- As substituting for Si at the coincidence interface of B20 CoSi(001) with N-terminated TiN(111), one solute per 1.15 nm² of interface, lattice-matched at 6:15 surface cells with a 0° twist, mismatch strain of 1.5% and -2.4% taken up by TiN: PBEsol (remark: not checked against measurements; an idealized interface, with no sites tried inside the TiN; the interface was relaxed in a higher electronic state) minimum segregation energy over all sites, relative to a substitutional site in bulk CoSi (negative if bound) -0.58 eV